{"compound": "P42/nmc tetragonal HfO2:(La,F), La on 6.25% of cation sites, F on 3.12% of anion sites", "system": "zero stress, one Hf30La2O62F2 special quasirandom structure (SQS)", "method": "DFT-HSE06", "remark": "the same calculation in r2SCAN+rVV10 missed its lab check; the tetragonal cell is distorted, and is tetragonal only on average; linear only in small fields; functionals disagree widely", "orientationally averaged static dielectric constant, clamped cell": 29.2, "ε_min^S (static, smallest principal value)": 17.8, "second-largest principal static permittivity at constant strain": 32.2, "largest principal static relative permittivity ε^S": 37.7}
{"compound": "6.25 cat.% Y-doped monoclinic (P21/c) ZrO2 with charge-compensating vacancies on 1.56% of the oxygen sites and the dopants filling consecutive cation planes perpendicular to the c axis of the polar phase", "system": "Zr30Y2O63 supercell, cell shape and volume relaxed to zero stress", "method": "DFT (LDA)", "orientationally averaged static dielectric constant, clamped cell": 19.0, "average high-frequency dielectric constant ε∞": 5.19, "ε_min^S (static, smallest principal value)": 16.0, "second-largest principal static permittivity at constant strain": 19.6, "largest principal static relative permittivity ε^S": 21.5}
{"compound": "monoclinic (P21/c) ZrO2 with Te on 3.12% of the cation sites", "system": "stress-free, one quasi-random Zr31TeO64 cell", "method": "DFT-PBEsol", "orientationally averaged static dielectric constant, clamped cell": 21.3, "ε_min^S (static, smallest principal value)": 17.7, "second-largest principal static permittivity at constant strain": 22.5, "largest principal static relative permittivity ε^S": 23.8}
{"compound": "Pca2₁ ZrO2 with Sc on 6.25% and Nb on 6.25% of the cation sites", "system": "zero stress, one Zr28Sc2Nb2O64 special quasirandom structure (SQS)", "method": "DFT (LDA)", "orientationally averaged static dielectric constant, clamped cell": 25.2, "εaa(0) at fixed strain, a being the long axis": 21.9, "static dielectric constant along b at fixed strain": 27.5, "low-frequency dielectric constant along [001], the polar axis, at constant strain": 26.2}